Computed values

film of fcc Ag (100) on tetragonal PbTiO3 (100) by r²SCAN+rVV10 → smallest cross-interface atomic separation 2.42 Å, interface dipole 0.638 eV
film of bcc V (111) on trigonal MgI2 (0001) by r²SCAN+rVV10 → smallest cross-interface atomic separation 2.84 Å, interface dipole 0.761 eV
film of α-MoB (001) on tetragonal AlInP2 (100) [zincblende (110)] by r²SCAN+rVV10 → smallest cross-interface atomic separation 1.94 Å, interface dipole 0.130 eV
film of fcc Ag (111) on SiO2 (101) (P4_12_12) by r²SCAN+rVV10 → smallest cross-interface atomic separation 2.25 Å, interface dipole -2.87 eV
I4/mmm NbPd3(112) on P42/mnm SnO2(100), fit 2 by r²SCAN+rVV10 → smallest cross-interface atomic separation 1.82 Å, interface dipole -1.48 eV
film of trigonal Ta2C (10-10) on cubic C (111), coincidence cell 4 by r²SCAN+rVV10 → smallest cross-interface atomic separation 2.10 Å
film of monoclinic Ta2Te3 (20-1) on cubic KBr (100) by r²SCAN+rVV10 → smallest cross-interface atomic separation 3.62 Å, interface dipole 0.301 eV
film of tetragonal Zr2Si (211) on rock-salt LiF (100) by r²SCAN+rVV10 → smallest cross-interface atomic separation 2.22 Å, interface dipole 2.03 eV